First-principles data

Q: What does r²SCAN give for the Ir-Ga compound IrGa (C2/m)?
A: The unscreened free-electron (Drude) plasma energy is 4.90 eV, the minimum Drude plasma frequency over polarization directions is 3.81 eV, the energy of the lowest plasmon mode is 20.46 eV, the opaque-surface solar absorptance α_sol is 46 %, the VLT (10 nm film) is 23 % and the hyperbolic spectral bandwidth Δ(ħω) is 0.00 eV.

Q: What does r²SCAN give for Hf4GaGe7 (hafnium gallium germanide) (I-4m2)?
A: The unscreened free-electron (Drude) plasma energy is 3.03 eV, the minimum Drude plasma frequency over polarization directions is 1.95 eV, the energy of the lowest plasmon mode is 18.21 eV, the opaque-surface solar absorptance α_sol is 42 %, the VLT (10 nm film) is 15 % and the hyperbolic spectral bandwidth Δ(ħω) is 0.00 eV.

Q: What does r²SCAN give for Y2AlB2 (yttrium aluminum boride) (Cmmm)?
A: The unscreened free-electron (Drude) plasma energy is 3.64 eV, the minimum Drude plasma frequency over polarization directions is 2.96 eV, the energy of the lowest plasmon mode is 16.04 eV, the opaque-surface solar absorptance α_sol is 51 %, the VLT (10 nm film) is 28 % and the hyperbolic spectral bandwidth Δ(ħω) is 0.00 eV.

Task: estimate the r2SCAN+U result for rhombohedral perovskite PrNiO3.
Answer: unscreened free-electron (Drude) plasma energy 2.91 eV, minimum Drude plasma frequency over polarization directions 2.86 eV, energy of the lowest plasmon mode 10.29 eV, opaque-surface solar absorptance α_sol 71 %, VLT (10 nm film) 74 % and hyperbolic spectral bandwidth Δ(ħω) 0.00 eV